PBEsol on HSE06 geometries predicts that the Zn_{Al}–Ca_{Al} complex in 2H-aluminum nitride (charge -1, spin 1/2, about Cs symmetry, nucleus: Al with 4 N at 1.88 to 1.90 Å, 3.21 Å from the atom with the most spin) has a ²⁷Al quadrupolar coupling constant of 2.06 MHz and a Voronoi spin population of the atom of 0.000 electrons.